Computed values

With r2SCAN+rVV10, we obtain for rhombohedral Ag$_3$CuI$_3$Br [R3m, #160] an energy of formation of -0.25 eV per atom.

With r2SCAN+rVV10, we obtain for NiBi6Br [C2/m] (no spin) an energy of formation of -0.09 eV per atom.

Calculations on tetragonal LiHg$_2$AsI$_2$ [I$\bar{4}$2d, #122] with r2SCAN+rVV10 yield an energy of formation of -0.56 eV per atom.

Calculations on ThCd2 [P6/mmm] with DFT (r2SCAN) yield an energy of formation of -0.21 eV per atom.